Calculated properties

α-cristobalite SiO2(101) slab bearing 4.9 single silanols (≡Si-OH) per square nanometer of surface, band of the torsion of OH bonded to Ge (mixed with the Ge-O stretch of OH bonded to Ge; the higher in wavenumber of 2 such; one mode per cell) at the reacting site after the step Ge-O-H* + Hf(NMe2)4 → Ge-O-Hf(NMe2)3* + HNMe2 (earlier: GeCl4 binds at O-H and loses Cl as HCl, then H2O replaces the grafted group's Cl with OH, releasing HCl (three times)), slab model with a cell area of 1.6 nm² / rev-vdW-DF2 (remark: such values missed their lab check in r2SCAN+rVV10; the product may have lower forms) / harmonic wavenumber: 812 cm-1